Relaxed structures from a DFT study of SiH3SiH2 adsorbed on Si-terminated Mo3Si(110) precovered with 17.0 O per nm²

They can include metastable forms and reference structures, such as a clean host or a free molecule. Learned potentials proposed many of the starting structures, and made any amorphous part.

A slab (H5Mo48O23Si26), relaxed in rev-vdW-DF2 with the first 32 atoms held:
102
Lattice="11.9807 0 0 -3.9936 11.2955 0 0 0 25" pbc="T T F"
Si 5.99 0 6
Si 9.984 1.412 6
Si 1.997 2.824 6
Si 5.99 4.236 6
Si -1.997 5.648 6
Si 1.997 7.06 6
Si 5.99 8.472 6
Si -1.997 9.884 6
Mo 0.499 0.706 6.865
Mo 3.494 0.706 6.865
Mo -0.499 3.53 6.865
Mo 8.486 3.53 6.865
Mo 4.493 6.354 6.865
Mo 7.488 6.354 6.865
Mo 0.499 9.178 6.865
Mo 3.494 9.178 6.865
Mo 7.987 0.706 7.729
Mo 5.99 2.118 7.729
Mo 3.994 3.53 7.729
Mo 1.997 4.942 7.729
Mo 0 6.354 7.729
Mo -1.997 7.766 7.729
Mo 7.987 9.178 7.729
Mo 5.99 10.589 7.729
Mo 1.498 2.118 8.594
Mo 10.483 2.118 8.594
Mo 6.489 4.942 8.594
Mo 9.485 4.942 8.594
Mo 2.496 7.766 8.594
Mo 5.491 7.766 8.594
Mo -1.498 10.589 8.594
Mo 1.498 10.589 8.594
Si -0.008 4.276 9.445
Si 3.98 5.596 9.443
Si 7.988 7.017 9.427
Si -0.025 8.511 9.435
Si -3.98 11.255 9.379
Si 4.015 1.402 9.474
Si 7.982 2.807 9.467
Si 4.012 9.942 9.456
Mo 1.45 6.318 10.308
Mo -1.457 6.409 10.324
Mo -2.558 9.129 10.326
Mo 2.494 3.597 10.367
Mo 6.531 9.234 10.354
Mo 9.458 0.623 10.47
Mo 6.515 0.746 10.46
Mo 5.465 3.518 10.451
Mo 0.053 2.136 10.873
Mo 5.99 6.356 11.001
Mo 3.989 7.739 10.992
Mo 1.98 9.163 11.027
Mo 1.994 0.714 11.232
Mo 9.975 3.521 11.281
Mo 8.064 4.862 11.321
Mo 0.019 10.622 11.407
O 10.899 0.79 12.029
Mo 8.359 7.604 12.017
Mo -0.366 7.888 12.017
Mo 3.32 5.138 12.138
Mo 4.336 2.098 12.157
Mo 7.609 2.207 12.186
Mo 4.438 10.174 12.183
Mo 0.677 5.341 12.385
Mo 7.086 10.065 12.655
O -3.055 11.031 12.832
O -1.019 4.354 12.902
O 6.664 6.812 12.894
Si -2.33 9.555 12.925
O 8.935 5.908 13.016
O 1.383 8.627 12.976
O 4.765 0.257 13.144
O 2.544 1.547 13.08
Si 6.402 0.189 13.244
O 9.443 2.514 13.152
Si 1.216 2.56 13.159
O 7.242 4.063 13.156
Si 5.601 4.169 13.151
Si 2.755 7.789 13.305
O -0.763 9.609 13.258
O 2.118 6.256 13.418
Si 5.138 7.303 13.436
O 5.649 8.968 13.45
Si 10.561 1.407 13.607
O 1.834 3.995 13.602
O -0.513 6.631 13.699
O 4.861 5.52 13.787
O 8.438 8.78 13.788
O 3.208 10.179 13.79
O 7.079 1.498 13.938
O 4.822 2.928 13.88
Si -1.73 5.51 13.902
O -0.02 2.06 14.171
O 6.121 11.289 14.196
O 3.873 7.68 14.508
H 6.87 6.463 15.764
H 9.086 3.588 16.035
Si 9.645 4.972 16.086
Si 8.018 6.552 16.715
H 8.604 7.92 16.668
H -1.122 5.014 16.954
H 7.538 6.249 18.094

A slab (H5Mo48O23Si26), relaxed in rev-vdW-DF2 with the first 32 atoms held:
102
Lattice="11.9807 0 0 -3.9936 11.2955 0 0 0 25" pbc="T T F"
Si 5.99 0 6
Si 9.984 1.412 6
Si 1.997 2.824 6
Si 5.99 4.236 6
Si -1.997 5.648 6
Si 1.997 7.06 6
Si 5.99 8.472 6
Si -1.997 9.884 6
Mo 0.499 0.706 6.865
Mo 3.494 0.706 6.865
Mo -0.499 3.53 6.865
Mo 8.486 3.53 6.865
Mo 4.493 6.354 6.865
Mo 7.488 6.354 6.865
Mo 0.499 9.178 6.865
Mo 3.494 9.178 6.865
Mo 7.987 0.706 7.729
Mo 5.99 2.118 7.729
Mo 3.994 3.53 7.729
Mo 1.997 4.942 7.729
Mo 0 6.354 7.729
Mo -1.997 7.766 7.729
Mo 7.987 9.178 7.729
Mo 5.99 10.589 7.729
Mo 1.498 2.118 8.594
Mo 10.483 2.118 8.594
Mo 6.489 4.942 8.594
Mo 9.485 4.942 8.594
Mo 2.496 7.766 8.594
Mo 5.491 7.766 8.594
Mo -1.498 10.589 8.594
Mo 1.498 10.589 8.594
Si 7.974 11.258 9.322
Si 4.051 1.37 9.437
Si 7.981 2.842 9.454
Si 0.017 4.3 9.456
Si 4.01 5.608 9.453
Si 7.955 7.037 9.477
Si -0.016 8.506 9.464
Si 4.012 9.922 9.453
Mo 9.503 0.66 10.334
Mo 2.501 3.562 10.288
Mo 1.482 6.318 10.346
Mo 6.602 0.729 10.405
Mo 5.45 3.459 10.398
Mo -1.479 6.378 10.38
Mo -2.574 9.167 10.441
Mo 6.534 9.235 10.401
Mo 0.012 2.142 10.92
Mo 4.033 7.741 11.015
Mo 2.04 0.743 11.053
Mo 10.031 3.534 11.064
Mo 8.005 4.873 11.308
Mo 5.892 6.22 11.348
Mo 2.113 9.227 11.295
Mo 0.065 10.604 11.268
Mo -0.292 7.811 12.035
O -2.862 10.617 12.031
O 10.865 0.617 12.109
Mo 4.281 1.966 12.11
Mo 7.763 2.195 12.13
Mo 3.223 4.961 12.079
Mo 8.311 7.514 12.05
Mo 0.612 4.844 12.183
Mo 4.938 10.73 12.444
Mo 7.469 9.947 12.651
O -0.844 9.586 12.927
Si 6.365 0.312 13.046
O 9.652 2.768 12.995
O 4.749 0.169 13.141
O 2.5 1.271 13.057
Si 5.662 3.843 13.079
O 8.876 5.796 13.125
O 6.593 7.021 13.124
O 1.409 8.42 13.102
O 3.11 10.129 13.105
Si 1.221 2.312 13.156
O 7.287 3.961 13.157
O 4.974 5.32 13.158
Si -1.492 5.918 13.271
Si 2.734 7.427 13.252
Si 5.203 7.96 13.312
O 1.917 3.746 13.452
O 2.037 5.982 13.491
Si 10.52 1.517 13.586
O 8.657 8.668 13.761
O 5.92 9.339 13.819
O 7.131 1.428 13.926
O 4.76 2.78 13.901
O -0.579 4.767 13.89
O -1.093 7.379 14.064
O 9.584 0.384 14.203
O 0.027 1.801 14.218
Si -1.732 8.962 14.179
O 3.943 7.665 14.368
H 1.65 10.131 15.772
H 4.66 1.076 15.939
Si -1.494 10.065 16.218
H -2.577 11.097 16.211
Si 0.655 10.988 16.483
H -1.821 9.031 17.247
H 0.966 10.993 17.942

A slab (H5Mo48O23Si26), relaxed in rev-vdW-DF2 with the first 32 atoms held:
102
Lattice="11.9807 0 0 -3.9936 11.2955 0 0 0 25" pbc="T T F"
Si 5.99 0 6
Si 9.984 1.412 6
Si 1.997 2.824 6
Si 5.99 4.236 6
Si -1.997 5.648 6
Si 1.997 7.06 6
Si 5.99 8.472 6
Si -1.997 9.884 6
Mo 0.499 0.706 6.865
Mo 3.494 0.706 6.865
Mo -0.499 3.53 6.865
Mo 8.486 3.53 6.865
Mo 4.493 6.354 6.865
Mo 7.488 6.354 6.865
Mo 0.499 9.178 6.865
Mo 3.494 9.178 6.865
Mo 7.987 0.706 7.729
Mo 5.99 2.118 7.729
Mo 3.994 3.53 7.729
Mo 1.997 4.942 7.729
Mo 0 6.354 7.729
Mo -1.997 7.766 7.729
Mo 7.987 9.178 7.729
Mo 5.99 10.589 7.729
Mo 1.498 2.118 8.594
Mo 10.483 2.118 8.594
Mo 6.489 4.942 8.594
Mo 9.485 4.942 8.594
Mo 2.496 7.766 8.594
Mo 5.491 7.766 8.594
Mo -1.498 10.589 8.594
Mo 1.498 10.589 8.594
Si -0.019 4.273 9.443
Si 3.986 5.59 9.434
Si 7.976 7.018 9.422
Si -0.037 8.51 9.439
Si 7.995 11.253 9.374
Si 4.027 1.389 9.46
Si 8.012 2.82 9.497
Si 4.011 9.949 9.459
Mo 2.534 3.569 10.342
Mo 1.464 6.322 10.277
Mo -1.474 6.402 10.34
Mo -2.567 9.113 10.317
Mo 5.484 3.51 10.442
Mo 6.511 9.239 10.364
Mo 9.454 0.638 10.488
Mo 6.529 0.758 10.46
Mo 0.021 2.152 10.915
Mo 5.967 6.35 10.999
Mo 3.964 7.727 10.978
Mo 1.979 9.159 11.04
Mo 1.983 0.698 11.197
Mo 8.052 4.878 11.327
Mo 10.063 3.622 11.407
Mo 0.007 10.605 11.357
Mo 0.665 4.88 12.022
Mo 8.296 7.607 12.004
O 10.867 0.793 12.054
Mo 4.336 2.086 12.138
Mo 3.283 5.092 12.119
Mo -0.407 7.865 12.056
Mo 7.623 2.239 12.198
Mo 4.394 10.152 12.197
Mo 7.029 10.057 12.684
O -3.1 11.006 12.775
O 6.599 6.815 12.89
Si -2.36 9.54 12.907
O 8.869 5.928 12.988
O 1.367 8.613 12.987
O 4.784 0.253 13.108
O 2.551 1.458 13.062
Si 5.575 4.17 13.15
O -1.021 4.521 13.126
Si 1.203 2.429 13.193
O 9.464 2.547 13.198
O 7.216 4.08 13.157
Si 2.604 7.577 13.237
O -0.781 9.676 13.167
Si 6.413 0.224 13.256
O 1.866 6.121 13.313
Si 5.06 7.284 13.441
O 1.84 3.888 13.494
O 5.574 8.942 13.484
Si 10.541 1.401 13.644
O 4.815 5.502 13.801
O -0.87 7.075 13.837
O 8.407 8.781 13.784
O 3.229 10.231 13.805
O 7.079 1.542 13.944
O 4.811 2.908 13.865
Si -1.787 5.74 13.975
O -0.014 1.986 14.229
O 6.098 11.28 14.223
O 3.72 7.607 14.435
H 6.648 6.727 15.629
H 8.889 3.851 16.074
Si 9.428 5.244 16.12
Si 7.733 6.788 16.658
H 8.285 8.171 16.702
H -1.428 5.323 17.098
H 7.141 6.436 17.981

A slab (Mo48O23Si24), relaxed in rev-vdW-DF2 with the first 32 atoms held:
95
Lattice="11.9807 0 0 -3.9936 11.2955 0 0 0 25" pbc="T T F"
Si 5.99 0 6
Si 9.984 1.412 6
Si 1.997 2.824 6
Si 5.99 4.236 6
Si -1.997 5.648 6
Si 1.997 7.06 6
Si 5.99 8.472 6
Si -1.997 9.884 6
Mo 0.499 0.706 6.865
Mo 3.494 0.706 6.865
Mo -0.499 3.53 6.865
Mo 8.486 3.53 6.865
Mo 4.493 6.354 6.865
Mo 7.488 6.354 6.865
Mo 0.499 9.178 6.865
Mo 3.494 9.178 6.865
Mo 7.987 0.706 7.729
Mo 5.99 2.118 7.729
Mo 3.994 3.53 7.729
Mo 1.997 4.942 7.729
Mo 0 6.354 7.729
Mo -1.997 7.766 7.729
Mo 7.987 9.178 7.729
Mo 5.99 10.589 7.729
Mo 1.498 2.118 8.594
Mo 10.483 2.118 8.594
Mo 6.489 4.942 8.594
Mo 9.485 4.942 8.594
Mo 2.496 7.766 8.594
Mo 5.491 7.766 8.594
Mo -1.498 10.589 8.594
Mo 1.498 10.589 8.594
Si 7.973 11.256 9.321
Si 4.051 1.372 9.435
Si 7.981 2.839 9.451
Si 0.016 4.301 9.46
Si 4.009 5.608 9.453
Si 7.951 7.036 9.477
Si -0.012 8.504 9.461
Si 4.012 9.921 9.456
Mo 9.503 0.657 10.336
Mo 2.504 3.563 10.287
Mo 1.479 6.32 10.348
Mo 6.602 0.727 10.407
Mo 5.45 3.458 10.396
Mo -1.481 6.378 10.384
Mo -2.572 9.16 10.436
Mo 6.537 9.234 10.399
Mo 0.01 2.137 10.918
Mo 2.038 0.747 11.046
Mo 4.038 7.742 11.015
Mo 10.031 3.529 11.065
Mo 8.005 4.864 11.312
Mo 5.889 6.218 11.35
Mo 2.112 9.224 11.301
Mo 0.055 10.589 11.286
Mo 8.317 7.511 12.046
O -2.862 10.626 12.017
O 10.861 0.601 12.11
Mo 4.286 1.966 12.106
Mo 7.755 2.192 12.129
Mo 3.219 4.962 12.078
Mo -0.312 7.823 12.05
Mo 0.601 4.821 12.172
Mo 4.938 10.716 12.439
Mo 7.499 9.929 12.662
O -0.84 9.577 12.866
O 2.505 1.273 13.036
O 9.648 2.757 12.99
O 4.741 0.175 13.146
Si 6.357 0.306 13.059
Si 5.662 3.844 13.083
O 8.881 5.788 13.109
O 6.597 7.012 13.122
O 1.409 8.421 13.102
O 3.108 10.126 13.109
Si 1.22 2.304 13.162
O 7.288 3.958 13.157
O 4.971 5.319 13.158
Si -1.489 5.915 13.292
Si 2.73 7.427 13.26
Si 5.212 7.957 13.319
O 1.914 3.74 13.448
O 2.031 5.981 13.48
Si 10.513 1.503 13.584
O 8.691 8.647 13.702
O 5.938 9.334 13.817
O 7.13 1.43 13.92
O 4.759 2.777 13.894
O -0.582 4.74 13.876
O -1.071 7.381 14
O 9.565 0.375 14.191
O 0.022 1.786 14.211
Si -1.698 9.062 14.35
O 3.948 7.662 14.366
